{"compound": "BaYAgO3", "space_group": "P21/m, monoclinic", "method": "r²SCAN", "max. phonon frequency [cm^-1]": 617, "frequency of the highest longitudinal optical (LO) mode at the Γ point [cm^-1]": 615, "average phonon frequency [cm^-1]": 247, "Debye temperature θ_D from the average phonon frequency [K]": 473, "largest phonon band gap [cm^-1]": 0, "energy of zero-point lattice vibrations [meV/atom]": 45.9}
{"compound": "K2Ca(CO3)2", "space_group": "R-3m, rhombohedral", "method": "r²SCAN", "strongest IR peak position [cm^-1]": 1432, "highest infrared intensity among the vibrational modes [km/mol]": 5740, "total IR intensity [km/mol]": 7382, "highest infrared-active longitudinal optical mode frequency [cm^-1]": 1558}